PBEsol run on PtPdSi2 [Pmn21], (100) surface, 3.6 Å film finished: work function = 4.9 eV
PBEsol run on delta-NW(11-20) surface, 10.0 Å thick finished: density of states within about 0.2 eV of the Fermi level = 0.444 states/eV per atom
PBEsol+D3(BJ) run on ordered Mg0.8Zn0.2O(001) surface [Immm], 7.4 Å thick finished: computed smallest direct gap = 1.528 eV
MACE-MPA-0 (machine-learned potential) run on B20 NiSi [P213], neutral Ni vacancy, 32-atom cell, Si-rich finished: formation energy = 0.4 eV
BLYP run on Al2N3Sc [P-3m1] finished: computed widest gap near the Fermi level = 2.103 eV, computed gap between filled and empty levels = 2.103 eV
PBE run on ZrNb2 [Fmmm], (010) surface, 4.9 Å film finished: work function = 4.3 eV
PBEsol run on cubic CdF3Rb, neutral vacancy on the rubidium sublattice (VRb), vs. pure elements, 40 atoms/cell finished: formation energy = 5.3 eV
MACE-MPA-0+D3(BJ) (machine-learned potential) run on GaO3Sc [C2/m] finished: formation energy = -2.9 eV per atom